Simulation summary

CoNi2S4 (space group I41/amd), neutral Ni_Co defect, 28-atom supercell, referenced to the pure elements
functional: PBE
formation energy E_f: 0.1 eV

YScSi2O7 (space group C2), neutral Si vacancy, 33-atom cell, from the pure elements
functional: MACE-MPA-0 (machine-learned potential)
formation energy E_f: 12.3 eV

Pb2SSe (space group P3m1), neutral Se-on-S antisite, 36-atom cell, from the pure elements
functional: PET-OMAD-S (machine-learned potential)
formation energy E_f: 0.0 eV

Bi2SbTe3 (space group P3m1), neutral V_Te defect (site 3 of 6), 36-atom supercell, referenced to the pure elements
functional: r2SCAN+D3(BJ)
remark: doubtful: it includes the strain energy of another functional's geometry
formation energy E_f: 1.9 eV

Cu3P (space group P-3c1), neutral Cu vacancy (next to 3 P), 24-atom cell, P-rich
functional: PET-MAD-S 1.6 (machine-learned potential)
formation energy E_f: 0.0 eV

Hf2Ti3CN4 (space group R3m), neutral N_C defect, 40-atom supercell, referenced to the pure elements
functional: TPSS
remark: doubtful: it includes the strain energy of another functional's geometry
formation energy E_f: -1.6 eV

Sr2GaTaO6 (space group I4/m), neutral V_O defect (4-fold site), 30-atom supercell, referenced to the pure elements
functional: MACE-MPA-0 (machine-learned potential)
formation energy E_f: 5.6 eV

antifluorite K2O (space group Fm-3m), neutral Cu_i defect, 48-atom cell, K-rich growth conditions
functional: r2SCAN+D4
formation energy E_f: 3.0 eV